{"formula": "cubic Cu", "sg": "No. 225", "case": "(111) cleavage with V replacing Cu atoms at the fracture plane, 4.52 V per nm² or 1 per 4 primitive cells of the plane, neutral cell, cut between atomic planes 2.06 Å apart", "xc": "r2SCAN+rVV10 on r2SCAN geometries", "remark": "not checked against measurements", "change in unrelaxed cleavage energy per V atom with respect to the pristine crystal [eV]": 0.15, "peak cohesive stress in unrelaxed cleavage, approximated by the stress at r2SCAN's peak-stress opening [GPa]": 24.9, "estimated change in peak cohesive stress (σ_max − σ_max,pure)/σ_max,pure at the r2SCAN peak-traction opening [%]": 3.5}